α-cristobalite SiO$_2$(101) surface with 4.9 single silanol groups/nm², reaction O-H* + Ge(OMe)4 → O-Ge(OMe)3* + MeOH (first ligand exchange), 1.63 nm² cell | r²SCAN+rVV10 (remark: this method missed its lab check on barriers) | activation barrier (from the adsorbed state) 0.79 eV | transition-state energy (relative to the separated reactants) -0.38 eV | reverse barrier (from the adsorbed products) 0.98 eV